Calculated properties

amorphous In-Ga-Zn-O (In:Ga:Zn = 1:2:1), Ga atom (neighbours O at 1.85, 1.92, 1.93 and 2.03 Å; H at 1.67 Å; nearest metal Zn at 2.84 Å; 1.67 Å from the defect) at interstitial H (charge -1; as H on metal; nearest metals Ga at 1.7 Å, Zn at 1.7 Å, Ga at 2.5 Å, Zn at 2.7 Å and Ga at 3.0 Å) by r²SCAN (remark: not checked against measurements; a learned potential made the glass; usually not the lowest form at this charge; includes a lasting rearrangement of the glass; without the cell's charged background, about 0.2 eV higher per unit of positive charge; with the core hole its sign may differ) -> initial-state Ga 1s binding-energy shift (relative to its element's mean in the defect-free film) 0.36 eV, initial-state Ga 1s binding-energy shift (relative to the same atom without the defect) 0.29 eV